A C substitutional on As in monoclinic As2Se3 (on the 4e site with 3 Se neighbours at a mean 2.42 Å) was studied in r²SCAN+rVV10, where its carbon Bader net charge at a total defect charge of +1 equals -0.63 e, its carbon Bader net charge at a total defect charge of 0 equals -0.65 e and its carbon Bader net charge at a total defect charge of -1 equals -0.75 e. orthorhombic ZrCoP (space group Pnma) (r2SCAN structure, axes b < a < c) was studied in LAK + Boltzmann transport with a constant mean free path (remark: not checked against measurements), where its transverse orbital magnetoresistance ratio averaged over three axes for field times mean free path of 100 T nm equals 3.3 %, its transverse orbital magnetoresistance ratio averaged over three axes for field times mean free path of 1000 T nm equals 120 %, its orbital Δρ∥/ρ0 averaged over three axes at Bℓ = 100 T·nm equals 0.75 % and its orbital Δρ∥/ρ0 averaged over three axes at Bℓ = 1000 T·nm equals 15 %. the gas-phase ion-pair formation e⁻ + allyl → CH2=C=CH2⁺ + H⁻ + e⁻ (parent molecule: allyl radical) was studied in PBE0-D3(BJ)//ωB97X-D3(BJ) (remark: not checked against measurements), where its thermochemical onset at 0 K equals 11.30 eV. Within rev-vdW-DF2, Al(iPr-amd)I2 adsorbed on Al/Co-terminated CoAl(110) (iPr-amd: N,N'-diisopropylacetamidinate) (remark: this method missed its lab check on binding energies; an adsorbate has partly split) is found to have a ΔG_ads (harmonic approximation, 200 °C, 10 Pa) of -2.08 eV, a ΔG_ads (harmonic approximation, 300 °C, 10 Pa) of -1.77 eV and a ΔG_ads (harmonic approximation, 400 °C, 10 Pa) of -1.46 eV. The reaction Ru(C6H6)(chd) → C12H13Ru* + H* (by C-H scission; Ru(C6H6)(chd) = (benzene)(1,3-cyclohexadiene)ruthenium) on bare W(110) (1.13 nm² cell) was studied in RPBE//r²SCAN+rVV10 (remark: not checked against measurements), where its reaction energy to the adsorbed products relative to the separated reactants (annealed surface) equals -2.19 eV. Within PBEsol on r²SCAN+rVV10 geometries, a tetragonal P4mm BaTiO3(001) ferroelectric capacitor with Ir(001) electrodes under short-circuit boundary conditions (16 cation planes thick, ending in TiO2 below and BaO above, fcc Ir strained to fit the film, abrupt single-domain model, polarized away from the top interface) (remark: not checked against measurements; carriers spilled into the film in r2SCAN+rVV10, so barriers and fields reflect a pinned band edge, not the interface) is found to have an out-of-plane electric field Ez inside the film (negative if antiparallel to P) of -0.5 MV/cm. A Zn atom (bonded to 3 O; to 4 O without the defect; 2.36 Å from the defect) at an O vacancy holding one H (charge -1; as H on metal; the missing O was bonded to 1 In, 1 Ga and 1 Zn; nearest metals Ga at 2.1 Å, Zn at 2.3 Å, Zn at 3.1 Å, In at 3.4 Å and Zn at 3.5 Å) in non-crystalline In–Ga–Zn oxide with [In]:[Ga]:[Zn] = 1:3:6 was studied in HSE06 on r²SCAN geometries (remark: such values missed their lab check; a learned potential made the glass; it may ionize in a larger cell; metals trap two of the electrons, and in HSE06 such forms are almost never as stable as charge +1), where its C_Q (e²qQ/h) of ⁶⁷Zn equals 49.2 MHz. Within transition-state theory on optB88-vdW//r²SCAN+rVV10 (no better than guessing on published processes), the initial uptake of bis(tert-butylimido)bis(dimethylamido)molybdenum after the inhibitor butanethiol (100 Pa; a full layer wherever it stays) on bare TiN(100) against amorphous SiO2 terminated by 4.1 OH per nm² (precursor at 10 Pa) (remark: r2SCAN+rVV10 missed its lab check on sticking probabilities; first steps on ideal surfaces, not a film's selectivity; one patch of a glass that a learned potential made; the slab has a lower form; this approach missed its lab check on selectivity; uptake on SiO2 may be too high; uptake on TiN(100) is rough) is found to have a base-10 logarithm of the TiN(100)-to-SiO2 uptake rate ratio at 150 °C of -74.7, a base-10 logarithm of the TiN(100)-to-SiO2 uptake rate ratio at 250 °C of -62.5 and a base-10 logarithm of the TiN(100)-to-SiO2 uptake rate ratio at 350 °C of -54.3. Within HSE06-D3//r²SCAN+rVV10, AlMe2(OiPr) adsorbed on bare amorphous InGaZnO4 (coverage 0.86 per nm², intact) (remark: not checked against measurements; one small patch, and a learned potential made the glass; counts from the monomer, though the vapour can be largely dimers) is found to have an adsorption energy E_ads (negative = exothermic) of -3.41 eV. CoO adsorbed on Co(0001) was studied in rev-vdW-DF2, where its ΔE_ZPE upon adsorption equals 0.04 eV, its net atoms-in-molecules (AIM) charge of the adsorbate equals -0.65 e, its Δφ on adsorption at 0.85 nm² per adsorbate equals -0.36 eV and its largest harmonic frequency of the adsorbed species equals 412 cm⁻¹. Within transition-state theory on HSE06-D3(BJ)//r²SCAN+rVV10, the reaction O-H* + Ru(EtCp)(dmpd) → O-Ru(EtCp)* + Hdmpd (Ru(EtCp)(dmpd) = (2,4-dimethylpentadienyl)(ethylcyclopentadienyl)ruthenium) on model native oxide of Cu: Cu2O(100), bridging OH coverage 5.6 per nm² (1.43 nm² cell, gas at 10 Pa) (remark: r2SCAN+rVV10 missed its lab check on sticking probabilities; the saddle may be that of another motion) is found to have a log10 of the reverse rate constant in s⁻¹ at 250 °C of 9.2 and a log10 of the probability of reaction per gas-surface collision at 250 °C of -8.1. H3PO4-mediated Si–N bond cleavage in the Si(OH)3-N(SiH3)2 cluster model of SiN_x in water (3 further explicit waters, etchant at 1 mol/L, associative path) was studied in LC-ωPBE-D3(BJ)/SMD//B3LYP-D4 (remark: this method missed its lab check; ωB97M-V's Si-N barriers are far below those from measured etch rates), where its ΔG‡ at 25 °C (maximum rise in G from the reactants or any prior minimum) equals 75.2 kJ mol⁻¹ and its lg(k/s⁻¹) per bond from Eyring theory at 25 °C and c(etchant) = 1 mol/L equals -0.4. gaseous IrF3⁻ (quartet, anion of: iridium trifluoride) was studied in ωB97X-D3(BJ) (remark: a ground state's spin is unsure), where its ZPE equals 0.127 eV. A top La atom (originally bonded to 9 F) carrying 2 hfac (the surface has 2 F fewer) on (0001) surface of LaF3 (1.33 nm² cell) was studied in r²SCAN+rVV10 (remark: a state may be metastable), where its La Bader charge equals 2.39 e, its total Bader charge on the ligands equals -1.65 e, its La atom outward displacement equals 0.01 Å, its d_min(La–surface) equals 2.39 Å and its remaining back-bond count of the La atom to the surface equals 8. Within RPA@PBEsol//r²SCAN+rVV10, Cu(111) with adsorbed SiCl4 and no other surface species or termination layer (coverage 1.14 per nm², intact) (remark: not checked against measurements; at best metastable, as a reacted form is lower in r2SCAN+rVV10) is found to have an adsorption energy E_ads (negative = exothermic) of -0.29 eV. the aqueous conversion of [Hg(CH3N5)(OH)(H2O)2]⁺ (distorted seesaw, singlet, ligand bound by 1 ring N, protonated at ring N) to [Hg(CH3N5)(OH)]⁺ (linear, singlet, ligand bound by 1 ring N, protonated at ring N) (balanced by liquid water; ligand, in any protonation state: 5-aminotetrazolate) was studied in LC-ωPBE-D3(BJ)/SMD//B3LYP-D4 with no outer waters (remark: not checked against measurements), where its standard Gibbs energy change at 25 °C equals -13.3 kJ mol⁻¹. the gas-phase dissociation MoMe(CO) → MoMe + CO was studied in ωB97M-V//ωB97X-D3(BJ) (remark: not checked against measurements), where its dissociation energy at 0 K equals 0.92 eV. a freestanding HfO2 membrane with (010) faces and 6 cation layers, derived from the polar oIII polymorph (Pca2_1) (polar axis c, with 1 NH3 taken up on each face per 26 Å² cell) was studied in HSE06 on r²SCAN+rVV10 geometries (remark: not checked against measurements; sensitive to the arrangement of H; the k-mesh can miss a band edge), where its EA (bulk band edge, mean of both faces) equals 0.33 eV. Within ωB97M-V//ωB97X-D3(BJ), the reaction ZnF(OH)(g) + e⁻ → Zn(OH)⁻(g) + F(g) (remark: not checked against measurements) is found to have a thermochemical onset at 0 K of 3.69 eV. Within rev-vdW-DF2, CH2NHCHC on Ni(111) (remark: this method missed its lab check) is found to have a formation energy relative to CH4(g), NH3(g) and H2(g) of 3.57 eV. The reaction C4H9S* → C4H9* + S* at a full inhibitor layer of butanethiol (bound by BuSH → C4H9S* + ½ H2; 5.7 per nm²) on bare ruthenium(0001) (1.57 nm² cell) was studied in rev-vdW-DF2//r²SCAN+rVV10 (remark: r2SCAN+rVV10 missed its lab check on layers' densities and losses; the products may lie far above their lowest places), where its ΔE_rxn (adsorbed products) equals 0.25 eV. Within transition-state theory on HSE06-D3(BJ) on r²SCAN+rVV10 geometries, one Ne atom on free-standing graphene with a divacancy (remark: not checked against measurements; rough, by a factor of ten or more; no tunnelling) is found to have a log10 k (through-sheet barrier-crossing rate k in s⁻¹ per opening, from gas at 1 bar, 25 °C) of -97.2 and a log10 k (through-sheet barrier-crossing rate k in s⁻¹ per opening, from gas at 1 bar, 400 °C) of -39.8. Within PBEsol on HSE06 geometries, an O vacancy with added F (charge +1; 0.6 Å into the amorphous In3GaZn2O8 from the interface; nearest its centre are F at 0.0 Å, Zn at 2.0 Å and Hf at 2.2 Å) in a stack of amorphous HfO2 on an amorphous In3GaZn2O8 substrate (remark: atoms' shifts narrowly missed their lab check; one small model of the interface; includes a wider rearrangement of the stack) is found to have an initial-state shift in the 1s binding energy of one oxygen atom caused by the defect centered 2.9 Å away of 0.23 eV, a defect-induced chemical shift of the oxygen 1s binding energy (initial state, one atom, lower-valued of 2 environments at 3.0 Å from the defect centre) of -0.48 eV, a defect-induced O 1s core-level binding energy shift (initial-state approximation, single atom at 3.0 Å from the defect centre, higher-valued of 2 groups there) of 0.14 eV, a defect-induced chemical shift of the oxygen 1s binding energy (initial state, one atom, lower-valued of 2 environments at 3.2 Å from the defect centre) of 0.08 eV, a defect-induced O 1s core-level binding energy shift (initial-state approximation, single atom at 3.2 Å from the defect centre, higher-valued of 2 groups there) of 0.15 eV and an initial-state shift in the 1s binding energy of one oxygen atom caused by the defect centered 3.3 Å away of 0.26 eV. Within harmonic transition-state theory on r²SCAN+rVV10//rev-vdW-DF2, CNH* → NH* + C* on Al/Rh-terminated RhAl(110) (remark: the same calculation in rev-vdW-DF2 missed its lab check on barriers) is found to have a log10(kf/s⁻¹) at 200 °C of -9.8, a log10(kf/s⁻¹) at 300 °C of -6.2, a log10(kf/s⁻¹) at 400 °C of -3.7 and a log₁₀(k_−1/s⁻¹), reverse step, per site with θ = 1 for each reacting adsorbate, T = 300 °C of 1.5. Within a collision-limit estimate on ωB97M-V//PBE0-D3(BJ), the gas-phase reaction P(SiH3)3 → P(SiH3)2 + SiH3 (remark: not checked against measurements) is found to have a log₁₀ of the upper-bound high-pressure-limit rate coefficient in s⁻¹ at 200 °C of -15.9, a log₁₀ of the upper-bound high-pressure-limit rate coefficient in s⁻¹ at 300 °C of -9.8 and a log₁₀ of the upper-bound high-pressure-limit rate coefficient in s⁻¹ at 400 °C of -5.6. tetragonal SnP (space group I4mm) (r2SCAN structure) was studied in HSE, where its ⟨vF⟩ equals 15.3 ×10⁵ m/s. The reaction Sn (second layer) + Si (top layer) → Sn (top layer) + Si (second layer) (direct exchange between the top two layers; the two bonded atoms swap places directly, with no adatom or vacancy to help) on clean Si(001)-2×1, strained by −3.0% in its plane (2.22 nm² cell) was studied in r²SCAN+rVV10 (remark: not checked against measurements), where its energy barrier equals 0.93 eV and its reverse reaction barrier equals 1.76 eV. Dicarbonyl(cyclopentadienyl)cobalt adsorbed on a-Si3N4 with 4.3 NH2/nm² and 4.3 NH/nm² (1.16 nm² cell) was studied in optB88-vdW//r²SCAN+rVV10 (remark: not checked against measurements; one patch of a glass that a learned potential made; the slab has a lower form), where its molecular adsorption energy (negative if bound) equals -0.81 eV. the reaction SiClF2* → SiClF* + F* on Si-terminated TaSi2(10-12) was studied in optB88-vdW//rev-vdW-DF2 (remark: not checked against measurements), where its surface reaction energy ΔE, each adsorbate in its own cell equals 0.36 eV. An ordered monolayer of the thiol C12H10S (R-SH → RS* + H*, R = biphenyl-4-yl, H* on a surface anion) on bare monoclinic WO3(001) was studied in r²SCAN+rVV10 on rev-vdW-DF2 geometries (remark: this kind of calculation missed its lab check; at one density or more, protons moved, so the layer isn't quite the equation's product), where its optimal packing density in terms of energy per molecule, comparing 1.84 and 3.69 equals 3.69 molecules/nm². Within r²SCAN + T-matrix and Boltzmann transport, Nb on Al's site in α-Al2O3 (space group R-3c) (charge +2, no free-carrier scattering, 1e20 defects/cm³, averaged over directions) (remark: this method missed its lab check on dopants that give free carriers; the defect's scattering is probably a little low; may not be converged in the phonon mesh) is found to have a lattice thermal conductivity κL at room temperature for a boundary mean free path of 20 nm of 10.6 W/(m K), a lattice thermal conductivity κL at room temperature for a boundary mean free path of 100 nm of 16.1 W/(m K) and a lattice thermal conductivity κL at room temperature for a boundary mean free path of 1000 nm of 23.1 W/(m K). An added Cl atom (bonded to 1 Ti at 2.39 Å and 2 Zr at 2.47 to 2.70 Å; 2.1 Å into the monoclinic ZrO2(010) from the electrode's outer plane) at Cl on O's site (2.1 Å into the monoclinic ZrO2(010) from the electrode's outer plane) in a stack of monoclinic ZrO2(010) between TiN(001) electrodes with 5.5 more O per nm² was studied in LAK ΔSCF on r²SCAN geometries (remark: atoms' shifts narrowly missed their lab check; one small model of the interface; the oxide's binding energies are probably too high), where its Cl 2p3/2 binding energy relative to the Fermi level, calibrated to one measured line equals 199.36 eV.